Computed values

NbVP [Pnma, #62], relaxed using the r2SCAN functional, b the shortest axis and c the longest
functional: LAK + Boltzmann transport with a constant mean free path
remark: not checked against measurements
relative resistivity change in a transverse magnetic field (orbital effect, averaged over three axes, B times mean free path of 100 T nm): 2.7 %
relative resistivity change in a transverse magnetic field (orbital effect, averaged over three axes, B times mean free path of 1000 T nm): 59 %
relative resistivity change from orbital motion in a longitudinal magnetic field, averaged over three axes at Bℓ = 100 T nm: 1.4 %
relative resistivity change from orbital motion in a longitudinal magnetic field, averaged over three axes at Bℓ = 1000 T nm: 27 %